First-principles data

The (001) surface of HfNb2Sb in Cmcm (7.1 Å film) was studied in r²SCAN+SOC, where its electron work function equals 3.95 eV.
The (100) surface of BaSrCdPBi in Cmc2<sub>1</sub>, no. 36 (9.2 Å film) was studied in r²SCAN+SOC (remark: doubtful: it includes the strain energy of another functional's geometry), where its E<sub>surf</sub> equals 0.66 J m-2.
Pt<sub>2</sub>PuSi<sub>2</sub> in P4/nmm, no. 129 was studied in PBEsol (remark: not the ground state), where its near-Fermi-level density of states (DOS, window half-width ≈ 0.4 eV) equals 1.756 states/eV per atom, its spin polarization near E<sub>F</sub> equals 71.68 % and its max. atomic spin moment m<sub>s</sub> equals 4.937 μ_B.
The (100) surface of RhV in Cmmm, no. 65 (8.6 Å film) was studied in BEEF-vdW, where its near-Fermi-level density of states (DOS, window half-width ≈ 0.2 eV) equals 1.211 states/eV per atom.
CdPbSe<sub>2</sub> in P6<sub>3</sub>mc, no. 186 was studied in PET-OMat-S (machine-learned potential), where its elastic stiffness constant C<sub>44</sub> equals 3.37 GPa, its Poisson's ratio (Voigt–Reuss–Hill average) equals 0.396, its aggregate compressional wave velocity V<sub>P</sub> equals 2.497 km s⁻¹, its transverse sound velocity v<sub>t</sub> of the polycrystalline aggregate equals 1.036 km s⁻¹ and its Θ<sub>D</sub> (elastic) equals 110.4 K.
Within MS1, In<sub>3</sub>Ni<sub>2</sub> in P-3m1, no. 164 is found to have a near-Fermi-level density of states (DOS, window half-width ≈ 0.4 eV) of 0.342 states/eV per atom.
Within PBEsol, NbNi3 in R-3m is found to have a bulk elastic modulus of 233 GPa.
P substituting for Te in La2BiTe in R-3m (1 in 7) was studied in BLYP (remark: doubtful: it includes the strain energy of another functional's geometry), where its substitution energy equals 0.00 eV.